* α-quartz SiO2 in P3221, Al on Si's site next to C on Si's site, in its lowest form at each charge: HSE06 (remark: not checked against measurements) lowest principal value of the elastic dipole (positive if it expands the crystal) (charge -1, Fermi level at the valence band top) -7.3 eV, middle principal value of the elastic dipole (positive if it expands the crystal) (charge -1, Fermi level at the valence band top) -5.0 eV, highest principal value of the elastic dipole (positive if it expands the crystal) (charge -1, Fermi level at the valence band top) 0.4 eV
* 4H-SiC in P63mc, S on C's site next to a vacancy of Si, on the hexagonal site of C and the quasi-cubic site of Si, net spin 1 μB at charge -1 and 0 μB at charge -2: r2SCAN (remark: this method missed its lab check) transition level above valence band (-1/-2) 1.88 eV, transition level below conduction band (-1/-2) 0.73 eV
* freestanding ZrO2 membrane with (011) faces and 8 cation layers, derived from the polar oIII polymorph (Pca2_1), c-axis polarization, per 38 Å² cell: 1 extra Cl⁻ on the positive side, 1 extra H⁺ on the negative side: HSE06 on r²SCAN+rVV10 geometries (remark: not checked against measurements; the bare film is only metastable; sensitive to the arrangement of H) change in ionisation energy from the bare film (from the bulk band edge, mean of both faces) 1.27 eV
* CH2CNH* dissociating to CH2CN* + H* on Al/Cu-terminated η2-CuAl(001) (b < c < a): r²SCAN+rVV10//rev-vdW-DF2 (remark: not checked against measurements) reaction energy (each species adsorbed separately) 0.35 eV
* F diffusion along the Σ13 (510)[001] symmetric tilt grain boundary in bcc W: r2SCAN (remark: this method missed its lab check) migration barrier of the interstitial F (along [001]) 0.72 eV, migration barrier of the interstitial F (along [1-50]) 3.71 eV
* GaP (gallium phosphide) in #216, P primary knock-on atom (PKA), 4-fold coordinated by Ga, 144 atoms in the cell, 0 K, knock-on direction ≈3° from [100] and 52° from an outward bond vector, Ga atom 4.2 Å ahead and 1.8 Å off that line, one run with recoil energy 13.1 eV: r²SCAN molecular dynamics distance of the struck atom from its site (at 433.37 fs) 4.41 Å, distance of the struck atom from its site (at 652.5 fs) 4.08 Å
* (-111)-oriented monoclinic HfO2 after surface hydroxylation (2.3 × 10¹⁴ terminal and 2.3 × 10¹⁴ bridging OH groups/cm²), C atom (in C3NiO3; bonded to O and Ni; one of 2 alike) of the adsorbed product of the step Ni(CO)4 → Ni(CO)3* + CO, adsorption density 0.76 nm⁻²: r²SCAN ΔSCF on r²SCAN+rVV10 geometries (remark: not checked against measurements; the product may have lower forms; less sure, as electrons probably drifted into a level that the hole pulls down) core-level C 1s binding-energy shift (relative to C bonded to O and Ni in gaseous Ni(CO)4) -1.64 eV, final-state (screening) part of the C 1s shift (relative to C bonded to O and Ni in gaseous Ni(CO)4) -1.22 eV
* non-crystalline In–Ga–Zn oxide with [In]:[Ga]:[Zn] = 3:1:1, O atom (bonded to 4 In; 3.97 Å from the defect) at interstitial H (charge +1; as a hydroxyl; nearest metals Ga at 2.4 Å, Zn at 2.4 Å, Zn at 2.7 Å, In at 3.0 Å and In at 3.2 Å): r2SCAN (remark: not checked against measurements; a learned potential made the glass; without the cell's charged background, about 0.2 eV higher per unit of positive charge; with the core hole its sign may differ) initial-state O 1s binding-energy shift (relative to its element's mean in the defect-free film) 0.19 eV, initial-state O 1s binding-energy shift (relative to the same atom without the defect) 0.07 eV
* CO2 adsorbate on D0₂₃-type ZrAl3(110), Al termination: rev-vdW-DF2 (remark: this method missed its lab check on binding energies) harmonic free energy of adsorption at 10 Pa (200 °C) 0.15 eV, harmonic free energy of adsorption at 10 Pa (300 °C) 0.39 eV, harmonic free energy of adsorption at 10 Pa (400 °C) 0.64 eV
* isolated Nb adatom on single-layer WSe2: transition-state theory on r²SCAN+rVV10 (remark: this method missed its lab check on barriers; the adatom is metastable, as it's lower once it enters or rearranges the surface; the program warned about an electronic state) rate per path of hopping in the easiest direction (25 °C) 1.5e+06 s⁻¹, rate per path of hopping in the easiest direction (100 °C) 3.6e+07 s⁻¹, rate per path of hopping in the easiest direction (250 °C) 1.3e+09 s⁻¹, rate per path of hopping in the easiest direction (400 °C) 9.4e+09 s⁻¹
* Si2N2O (disilicon dinitride oxide) in #36, P dopant on a Si site complexed with a C dopant on a N site, defect charge +1, C1 point symmetry: r2SCAN bond length P-O (at the defect) 1.561 Å, bond length C-P (at the defect) 1.730 Å, net spin moment 1 μB
* non-crystalline In–Ga–Zn oxide with [In]:[Ga]:[Zn] = 1:3:2, O atom (neighbours Ga at 1.91 Å (which has 4 O), Ga at 1.94 Å (5 O), Zn at 2.01 Å (4 O)), pristine, quenched model 8, 1 eV broadening, energies calibrated against the measured ZnO peak: r²SCAN with half a core hole (remark: not checked against measurements; a learned potential made the glass) peak cross-section of the O K-edge absorption (1st of 4 peaks) 1.06 Mb, peak cross-section of the O K-edge absorption (2nd of 4 peaks) 1.13 Mb, peak cross-section of the O K-edge absorption (3rd of 4 peaks) 0.95 Mb, peak cross-section of the O K-edge absorption (4th of 4 peaks) 0.41 Mb